Simulation summary

Q: What does r²SCAN give for trigonal KLiSO4?
A: The magnitude of CQ(Li) is 0.051 MHz, the highest zero-field quadrupole resonance frequency of the Li nuclei is 0.025 MHz, the Vzz(S) is 0.34 ×10²¹ V/m², the EFG asymmetry parameter η at the S site is 0.00, the magnitude of CQ(S) is 0.563 MHz and the highest zero-field quadrupole resonance frequency of the S nuclei is 0.282 MHz.

Q: What does r²SCAN give for La6SbO12 [R-3]?
A: The magnitude of CQ(Sb) is 71.5 MHz and the highest zero-field quadrupole resonance frequency of the Sb nuclei is 21.4 MHz.

Q: What does r²SCAN+rVV10 give for CsPaSe2Cl [P21/m]?
A: The magnitude of CQ(Cl) is 6.31 MHz and the highest zero-field quadrupole resonance frequency of the Cl nuclei is 3.34 MHz.

Q: What does r²SCAN give for TiAu8Al2 [C2/m]?
A: The magnitude of CQ(Al) is 7.06 MHz and the highest zero-field quadrupole resonance frequency of the Al nuclei is 2.11 MHz.

Q: What does r²SCAN give for Sr2ScHO3 [P4/nmm]?
A: The magnitude of CQ(H) is 0.010 MHz and the highest zero-field quadrupole resonance frequency of the H nuclei is 0.008 MHz.

Task: estimate the r²SCAN result for Ti2NiZn [Pmma].
Answer: magnitude of CQ(Ni) 5.36 MHz, highest zero-field quadrupole resonance frequency of the Ni nuclei 2.69 MHz, Vzz(Zn) -1.14 ×10²¹ V/m², EFG asymmetry parameter η at the Zn site 0.26, magnitude of CQ(Zn) 3.35 MHz and highest zero-field quadrupole resonance frequency of the Zn nuclei 0.992 MHz

Q: What does r²SCAN+rVV10 give for C17H13NO [P-1]?
A: The magnitude of CQ(N) is 1.92 MHz and the highest zero-field quadrupole resonance frequency of the N nuclei is 1.84 MHz.

Q: What does r²SCAN+U give for La2NiIrO6 [P-1]?
A: The magnitude of CQ(Ni) is 6.29 MHz and the highest zero-field quadrupole resonance frequency of the Ni nuclei is 3.17 MHz.

Q: What does r²SCAN give for CaLaNi8C2 [P6/mmm]?
A: The magnitude of CQ(La) is 47.6 MHz, the highest zero-field quadrupole resonance frequency of the La nuclei is 10.2 MHz, the Vzz(C) is 0.04 ×10²¹ V/m² and the EFG asymmetry parameter η at the C site is 0.00.

Q: What does r²SCAN give for NbNiB [C2/m]?
A: The magnitude of CQ(Ni) is 1.38 MHz, the highest zero-field quadrupole resonance frequency of the Ni nuclei is 0.788 MHz, the Vzz(B) is 0.31 ×10²¹ V/m², the EFG asymmetry parameter η at the B site is 0.26, the magnitude of CQ(B) is 0.307 MHz and the highest zero-field quadrupole resonance frequency of the B nuclei is 0.155 MHz.

Task: estimate the r²SCAN+rVV10 result for NiInHfTe3 [P21/m].
Answer: magnitude of CQ(In) 66.9 MHz, highest zero-field quadrupole resonance frequency of the In nuclei 10.9 MHz, Vzz(Hf) -5.78 ×10²¹ V/m², EFG asymmetry parameter η at the Hf site 0.11, magnitude of CQ(Hf) 471 MHz and highest zero-field quadrupole resonance frequency of the Hf nuclei 101 MHz

Q: What does r²SCAN+U give for Cs2RbTiF6 [P-1]?
A: The magnitude of CQ(Rb) is 2.63 MHz, the highest zero-field quadrupole resonance frequency of the Rb nuclei is 1.42 MHz, the Vzz(Ti) is 7.69 ×10²¹ V/m², the EFG asymmetry parameter η at the Ti site is 0.07, the magnitude of CQ(Ti) is 45.9 MHz and the highest zero-field quadrupole resonance frequency of the Ti nuclei is 9.84 MHz.